Simulation summary

- Ga7AlAs8 [F-43m], F interstitial (F_i), atomically ordered alloy: HSE nearest-neighbor F-Al distance (charge state +1) 1.76 Å, nearest-neighbor F-Al distance (charge state -1) 1.81 Å
- acid hydrolysis of the Si–O bond in Si(OH)3-OTi(OH)3 (titanium silicate cluster model) with H3O⁺ in aqueous solution, associative pathway, 3 additional explicit waters, etchant concentration 1 mol/L: r2SCAN-D4/SMD//B3LYP-D4 (remark: this method missed its lab check; the metal has fewer neighbors than in many solids, so may react far more easily than its film; the metal may hold too few waters; forms with a further bridge, which can be much lower, were left out) activation free energy at 25 °C (largest rise from the reactants or any earlier minimum) 47.5 kJ mol⁻¹, log10 of the reaction rate per bond in 1/s from the Eyring equation at 25 °C with 1 M etchant 4.5
- β-Si3N4(0001) with 6.0 × 10¹⁴ OH/cm² and 6.0 × 10¹⁴ NH/cm², etch step (*N)2(*NH)Si(OH) + HF(g) + NH3(g) → (*N)2SiF(OH)···*NH2 + NH3(g) (HF adding across the Si-N back bond (to *NH), with NH3 as the proton's relay), cell area 1.50 nm²: rev-vdW-DF2//r2SCAN+rVV10 (remark: r2SCAN+rVV10 missed its lab check on barriers; a higher saddle may lie on the way; a lower path may exist; the saddle covers only a later part of the step; the surface is metastable, as it has a lower form) TS energy relative to isolated reactants 0.03 eV
- Ru [P63/mmc], dissolved Rh: PBEsol on r2SCAN geometries (remark: the same calculation in r2SCAN missed its lab check on differences between solutes) equilibrium activation energy for diffusion by the vacancy mechanism, relative to its most stable site 5.34 eV
- clean Cu(111), Ga atom (in BrGa; bonded to Br, and to 3 Cu of the surface) of reacted GaBr3 (split into BrGa (on Cu) and 2 × Br (on Cu)), surface concentration Γ = 1.14 nm⁻²: r2SCAN ΔSCF on r2SCAN+rVV10 geometries (remark: its lab check passed, but had no case like this; its calibration, in a metal, may not carry over; other products may be lower) Ga 2p3/2 binding energy (referenced to the Fermi level, calibrated to one measured line) 1116.86 eV
- amorphous multicomponent oxide with In, Ga and Zn cations in a mole ratio of 1:4:1, O atom (bonded to 1 In, 1 Ga and 1 Zn at 1.82 to 2.19 Å), quenched sample no. 6, free of defects: LAK on r2SCAN geometries (remark: such values missed their lab check; a learned potential made the glass) ¹⁷O QCC (C_Q) 4.02 MHz
- reaction Rh(hfac)(CO)* → Rh(hfac)* + CO* on Rh(100), hfac: hexafluoroacetylacetonate: harmonic transition-state theory on r2SCAN+rVV10//rev-vdW-DF2 (remark: the same calculation in rev-vdW-DF2 missed its lab check on barriers) log10 kf(200 °C) in s⁻¹ 8.4, log10 kf(300 °C) in s⁻¹ 9.2, log10 kf(400 °C) in s⁻¹ 9.7
- Zr(NMe2)4 adsorbed on bare GaAs(110), undissociated, 0.74 molecules/nm²: ωB97M-V//r2SCAN+rVV10 (remark: the same calculation in r2SCAN+rVV10 missed its lab check) adsorption energy E_ads (negative = exothermic) -2.33 eV
- zinc-blende gallium(III) phosphide [F-43m], N–S complex (NP–SP), charge +1, Cs symmetry, atom: the defect's N, with 4 Ga as neighbours: r²SCAN Einstein wavenumber ν̃_E in the stiffest direction with the remaining atoms held fixed 492 cm⁻¹, middle principal Einstein frequency of the atom with the rest of the lattice held fixed 462 cm⁻¹, lowest principal Einstein frequency of the atom with the rest of the lattice held fixed 444 cm⁻¹
- bare RuO2(110) surface, ordered monolayer of the alcohol C8H18O (R-OH → RO* + H*, R = octyl, H* on a surface anion), coverage 5.1 molecules nm⁻², 2 per surface cell: BEEF-vdW on rev-vdW-DF2 geometries (remark: not checked against measurements; r2SCAN+rVV10's magnetism here may be an artefact; protons moved, so the layer isn't quite the equation's product; without spin, though the layer may be magnetic) SAM formation energy per molecule vs the unfunctionalized surface and gas-phase precursor (negative if exothermic) -1.44 eV
- monoclinic (P21/c) ZrO2 with N on 1.56% of the anion sites and Cl on 1.56% of the anion sites, stress-free, Zr32O62NCl cell: r2SCAN+rVV10 mean qB(Zr) 2.67 e, mean qB(O) -1.34 e, mean qB(N) -1.67 e, mean qB(Cl) -0.70 e
- rearranged form of amorphous HfO2 with F, then modified (added HF: 1.7 per nm²), recoil ejection of HfF5 from the surface, collective kick of the HfF5 unit (shared ligands in) along the surface normal, outward, 1 Hf–O and 4 F–Hf bonds to the surface, Hf at −1.84 Å relative to the highest atom, 1.19 nm² cell, 0 K: HSE06 on r2SCAN geometries (remark: not checked against measurements; a learned potential made the glass) single-point removal energy of neutral HfF5 with no geometry optimization 14.10 eV
- the reaction CNH* → CN* + H* on Al/Ru-terminated RuAl(110): harmonic transition-state theory on rev-vdW-DF2 (remark: this method missed its lab check on barriers) log10 kf(200 °C) in s⁻¹ 7.5, log10 kf(300 °C) in s⁻¹ 8.5, log10 kf(400 °C) in s⁻¹ 9.1, base-10 logarithm of the per-site reverse rate constant in s⁻¹ at 300 °C and unit coverages 6.7
- H/Si(100)-(2×1) at 1 ML coverage (one H on each dimerized Si), band of the C-C stretch of CH bonded to two C (mixed with the bend of CH bonded to two C; the highest in wavenumber of 3 such; one mode per cell) at the reacting site after the step Si-H* + CoCp2 → Si-C5H5* + CoH(C5H5), 1.2 nm² surface cell: r2SCAN+rVV10 (remark: not checked against measurements; the product may have lower forms) integrated IR absorption intensity per cell, polarised along the surface normal 0.1 km/mol
- amorphous multicomponent oxide with In, Ga and Zn cations in a mole ratio of 10:1:1, In atom (bonded to 4 O; to 5 O without the defect; 2.69 Å from the defect) at an O vacancy holding one H (charge +1; as H on metal; the missing O was bonded to 2 In and 1 Ga; nearest metals Ga at 2.0 Å, In at 2.3 Å, In at 2.7 Å, Zn at 3.7 Å and Ga at 3.8 Å): LAK on r2SCAN geometries (remark: such values missed their lab check, which had only other elements; a learned potential made the glass) indium-115 quadrupolar coupling C_Q -300 MHz
- dissociation step Al(CH3)2Cl(ad) → Al(CH3)Cl(ad) + CH3(ad) on Al/Sc-terminated Al3Sc(111) precovered with 10.3 × 10¹⁴ Sc atoms/cm², supercell area of 1.16 nm²: RPBE//rev-vdW-DF2 (remark: the surface itself rearranges; the program warned about an electronic state; an adsorbed state may be short-lived; it may split as it lands; the barrier may be too high, as the path starts above the reactants' lowest state) ETS − EIS, with the adsorbed reactant as initial state 1.00 eV